Calculated properties

Formula & Space group & Case & Method & Remark & Isotropic hyperfine coupling constant a_iso for ¹¹⁵In [MHz] & b(¹¹⁵In) (A∥ = a + 2b) [MHz] \\
\hline
bixbyite In2O3 & Ia-3 & chromium-for-indium substitution, charge +1, spin 1, on the In site with 6 O at a mean 2.19 Å, about C2 symmetry, nucleus: In with 6 O at 2.13 to 2.26 Å, 3.33 Å from the atom with the most spin, mean of 2 alike & HSE06 & the isotropic part lacks core polarization & 44.6 & 1.71 \\
indium gallium zinc oxide InGaZnO4 & P2/m & lithium-for-zinc substitution, Ga and Zn ordered in rows, charge 0, spin 1/2, about C1 symmetry, nucleus: In with 6 O at 2.14 to 2.26 Å, 3.11 Å from the atom with the most spin & PBEsol on HSE06 geometries & the isotropic part lacks core polarization & -17.7 & -0.25 \\